formula  space group  case  theory  remark  density of states at the Fermi level [states/(eV atom)]
scandium trialuminide  Pm-3m  randomly distributed F interstitials, 2.9 defects per 100 lattice sites  GGA-PBEsol  the interstitials may not be on their most stable site  0.34
titanium disilicide  Fddd  random substitution of silicon by aluminum, Si-site fraction 18%, overall site fraction 11.9/100  LDA on PBEsol geometries  -  0.50
elemental tantalum  Im-3m  random substitution of tantalum by argon, 6.0 defects per 100 lattice sites  r2SCAN on PBEsol geometries  many defects may have changed form on relaxing  1.0